Task: estimate the transition-state theory on ωB97M-V//r2SCAN+rVV10 result for the reaction OH* + Hthd → thd* + H2O (Hthd = 2,2,6,6-tetramethyl-3,5-heptanedione (enol)) on a-SiO₂ with a surface OH coverage of 4.1 per nm² (1.45 nm² cell, gas at 10 Pa) (remark: r2SCAN+rVV10 missed its lab check on sticking probabilities; one patch of a glass that a learned potential made; the slab has a lower form).
Answer: Arrhenius activation energy at 250 °C, relative to the adsorbed state 1.25 eV, log10(k/s⁻¹) from the adsorbed state at 250 °C -0.1, log10 of the back-reaction rate constant in s⁻¹ at 250 °C 5.4 and log10 of the reaction probability at 250 °C -7.0

Q: What does transition-state theory on optB88-vdW//r2SCAN+rVV10 give for the reaction RuO4 → RuO3* + O* at a full inhibitor layer of butylphosphonic acid (bound by BuPO3H2 → PC4H10O3* + ½ H2; 5.4 per nm²), less one molecule per cell, on clean Cu(111) (1.48 nm² cell, gas at 10 Pa) (remark: not checked against measurements; from a constrained structure, not a true saddle; the adsorbed precursor is ionized, so this holds only at about one per cell; the inhibitors move aside, over an unknown barrier; the reference layer relaxed to a lower form; the top may be a constrained point on the way into the layer; with estimated vibrations)?
A: The Arrhenius activation energy at 250 °C, relative to the adsorbed state is 0.76 eV, the log10(k/s⁻¹) from the adsorbed state at 250 °C is 4.8 and the log10 of the forward rate per site in s⁻¹ at 250 °C, ignoring the reverse reaction is 0.2.